Calculated properties

r2SCAN+U run on V8Pt13O42 (C2/m) finished: density = 8.71 g/cm³, energy above competing phases = 42 meV/atom
r2SCAN run on MoGe (P213) finished: density = 9.12 g/cm³, energy above competing phases = 73 meV/atom, cohesive energy = 4.83 eV/atom, states at Fermi level = 0.67 per eV per atom